Calculated properties

- AlH(CH$_3$)Cl* on Al-terminated Ni$_2$Al$_3$(10$\bar{1}$1): optB88-vdW//rev-vdW-DF2 (remark: the same calculation in rev-vdW-DF2 missed its lab check on binding energies) harmonic Gibbs free energy of adsorption at 10 Pa and 200 °C -1.00 eV, harmonic Gibbs free energy of adsorption at 10 Pa and 300 °C -0.74 eV, harmonic Gibbs free energy of adsorption at 10 Pa and 400 °C -0.47 eV
- Al(CH3)Cl2 adsorbed on Al-terminated NiAl(100): optB88-vdW//rev-vdW-DF2 (remark: the same calculation in rev-vdW-DF2 missed its lab check on binding energies) harmonic Gibbs free energy of adsorption at 10 Pa and 200 °C -1.32 eV, harmonic Gibbs free energy of adsorption at 10 Pa and 300 °C -1.05 eV, harmonic Gibbs free energy of adsorption at 10 Pa and 400 °C -0.79 eV
- SiH$_2$Br$_2$* on Si-terminated Mo$_5$Si$_3$(110): RPBE//rev-vdW-DF2 (remark: the same calculation in rev-vdW-DF2 missed its lab check on binding energies) harmonic Gibbs free energy of adsorption at 10 Pa and 200 °C 0.77 eV, harmonic Gibbs free energy of adsorption at 10 Pa and 300 °C 1.03 eV, harmonic Gibbs free energy of adsorption at 10 Pa and 400 °C 1.29 eV
- H$_2$O$_2$ adsorbate on Pt(111): rev-vdW-DF2 (remark: this method missed its lab check on binding energies; some starts fell apart, so it may be short-lived) harmonic Gibbs free energy of adsorption at 10 Pa and 200 °C 0.61 eV, harmonic Gibbs free energy of adsorption at 10 Pa and 300 °C 0.83 eV, harmonic Gibbs free energy of adsorption at 10 Pa and 400 °C 1.05 eV
- C$_6$H$_6$ adsorbate on Rh(100): rev-vdW-DF2 (remark: this method missed its lab check on binding energies) harmonic Gibbs free energy of adsorption at 10 Pa and 200 °C -1.68 eV, harmonic Gibbs free energy of adsorption at 10 Pa and 300 °C -1.42 eV, harmonic Gibbs free energy of adsorption at 10 Pa and 400 °C -1.17 eV
- CH3CH(CH3)CH(CH3)CH3 adsorbed on Al/Ru-terminated RuAl(110): optB88-vdW//rev-vdW-DF2 (remark: the same calculation in rev-vdW-DF2 missed its lab check on binding energies) harmonic Gibbs free energy of adsorption at 10 Pa and 200 °C 0.33 eV, harmonic Gibbs free energy of adsorption at 10 Pa and 300 °C 0.58 eV, harmonic Gibbs free energy of adsorption at 10 Pa and 400 °C 0.83 eV
- Al(CH3)3 adsorbed on Al/Cu-terminated η2-CuAl(001) (axes b < c < a): optB88-vdW//rev-vdW-DF2 (remark: the same calculation in rev-vdW-DF2 missed its lab check on binding energies) harmonic Gibbs free energy of adsorption at 10 Pa and 200 °C 0.15 eV, harmonic Gibbs free energy of adsorption at 10 Pa and 300 °C 0.44 eV, harmonic Gibbs free energy of adsorption at 10 Pa and 400 °C 0.72 eV
- Cu(hfac)(cod) adsorbed on Al/Cu-terminated θ-CuAl2(101), cod: 1,5-cyclooctadiene, hfac: hexafluoroacetylacetonate: r2SCAN+rVV10//rev-vdW-DF2 (remark: the same calculation in rev-vdW-DF2 missed its lab check on binding energies) harmonic Gibbs free energy of adsorption at 10 Pa and 200 °C -1.36 eV, harmonic Gibbs free energy of adsorption at 10 Pa and 300 °C -1.05 eV, harmonic Gibbs free energy of adsorption at 10 Pa and 400 °C -0.74 eV